Calculated properties

According to r2SCAN+rVV10, monoclinic Ba2Bi2S5 in C2/m, monoclinic has an electron effective mass m* of 0.41 m_0.
According to r2SCAN, tetragonal Rh4Zn3Ga in I4/mmm, tetragonal has an unscreened Drude plasma energy of 6.70 eV, a first (lowest) plasmon energy of 15.92 eV, an opaque-surface solar absorptance α_sol of 39 %, a VLT (10 nm film) of 29 %, a hyperbolic bandwidth of 0.00 eV and a mean ε2 over 800–2500 nm (interband only, no Drude term) of 13.
At the r2SCAN level, FeNi2Pt8 in C2/m shows an unscreened plasma frequency of 3.70 eV, a r.m.s. Fermi speed of 3.05 ×10⁵ m/s, a product of resistivity and mean free path of 13.4 ×10⁻¹⁶ Ω m², a minimum plasma frequency of 3.44 eV, a largest principal plasma frequency of 3.85 eV and a product of bulk resistivity and mean free path (ρ0λ) along the optimal axis of 11.7 ×10⁻¹⁶ Ω m².
At the r2SCAN+U level, K2CeAcO4 in P2/m shows an average volume per atom of 19.1 Å³/atom.
At the r2SCAN level, Sc2InSn in P4/mmm shows a 5s-projected electron count per Sn site in the occupied bands of 1.4, a centroid of the occupied Sn 5s PDOS (EF = 0) of -7.88 eV, a 5p-projected electron count per Sn site in the occupied bands of 3.0 and a centroid of the occupied Sn 5p PDOS (EF = 0) of -3.02 eV.
At the r2SCAN+U level, rhombohedral Tl2CoGeO6 in R3, rhombohedral shows a largest spin magnetic moment in an atom-centered sphere of 2.61 μB.
According to r2SCAN, tetragonal Na2LiBe2H7 in P-42_1m, tetragonal has an ab-plane effective electron mass of 1.7 m_0 and a conduction-band effective mass along c of 1.1 m_0.
At the r2SCAN level, Pd9CuAu2 in P4/mmm shows an average Pd Bader charge of 0.00 e, an average Cu Bader charge of 0.31 e and an average Au Bader charge of -0.15 e.